Formula & Symmetry & Case & Theory & Remark & Result \\
\hline
diamond cubic Si & Fd-3m & Ag on Si's site, charge -1, spin 1, about C3v symmetry & r²SCAN on HSE06 geometries & the ground state is unsure & summed spin population Σρ(Ag) 0.30 electrons; summed spin population Σρ(Si) 1.70 electrons \\
InGaZnO$_{4}$ & P2/m, #10 & silver on the gallium site, row-ordered Ga/Zn, charge state -1, S = 1/2, approximate Cs symmetry & DFT-HSE06 & - & summed spin population Σρ(Ag) 0.50 electrons; summed spin population Σρ(Ga) 0.00 electrons; summed spin population Σρ(In) 0.00 electrons; summed spin population Σρ(O) 0.51 electrons; summed spin population Σρ(Zn) 0.00 electrons \\